Task: estimate the CCSD(T)//ωB97X-D3(BJ) result for gaseous 1,4-C6H4F2 (name: 1,4-difluorobenzene).
Answer: IE_v 9.42 eV and first adiabatic ionization energy 9.13 eV